First-principles data

Q: What does PET-OMAD-S (machine-learned potential) give for substitutional Pb on the Al site (next to 2 N) in Al3NP2 (Imm2) (1 out of 27)?
A: The substitution energy is 2.45 eV.

Task: estimate the PBEsol result for Ta3NbSe3S3 (Pm).
Answer: cell volume per atom 18.4 Å^3/atom

Task: estimate the r2SCAN result for a neutral Al vacancy in Cu2InAlO4 (C2/m) (32-atom supercell, referenced to the pure elements) (remark: doubtful).
Answer: formation energy E_f 9.03 eV

Q: What does PBEsol give for a neutral Li antisite on the Pt site in Li2PtAl (F-43m) (64-atom supercell, referenced to the pure elements) (remark: doubtful)?
A: The formation energy E_f is 2.43 eV.

Task: estimate the PBEsol result for substitutional Hf on the Nb site in NbW6Mo (Cmmm) (1 out of 4).
Answer: electronic density of states near the Fermi level (within about 0.4 eV) 0.429 states/eV per atom

Task: estimate the HSE06 result for the (010) facet of CaZnTeO5 (C2/c) (9.2-Å-thick slab).
Answer: electron affinity χ 3.75 eV

Q: What does optB88-vdW give for the (0001) facet of AuAl (P63/mcm) (9.5-Å-thick slab)?
A: The E_vac − EF is 4.87 eV.

Task: estimate the LDA result for Cl substituting for F in BaSrAg2Te2F2 (P4mm) (1 in 8).
Answer: calculated largest eigenvalue gap in the neighborhood of the Fermi level 1.251 eV and calculated E_LUMO − E_HOMO 1.251 eV